DFT results

When Sr$_3$CoPtO$_6$ in R$\bar{3}$c is calculated with PBEsol, the mass per unit volume is 6.976 g/cm3, the mean nearest-neighbor separation is 2.143 Å, the a is 9.485 Å, the c is 11.23 Å and the average Co-site bond length (4 nearest neighbors) is 2.167 Å.
When PdTe in F$\bar{4}$3m is calculated with r2SCAN, the ΔH$_f$ is -0.2 eV atom⁻¹. When PdTe (P63/mmc) is measured, the formation enthalpy is -9 kcal/mol, or -0.195 eV/atom (298 K).
We ran r2SCAN-L on NiAl in R$\bar{3}$m (remark: doubtful: it includes the strain energy of another functional's geometry) and found that its energy relative to the CsCl-type phase is 243.6 meV atom⁻¹.
When PtCo$_4$Ni$_3$ in Pmm2 (+2% (010) biaxial strain, out-of-plane dimension fixed) is calculated with HISS, the theoretical energy gap is 0.0 eV.